Simulation summary

At the r²SCAN+rVV10 level, a monoclinic Ca₃Mg₄O₂₄Si₈Sr(011) slab in P2 shows a specific surface energy of 1.32 J/m^2.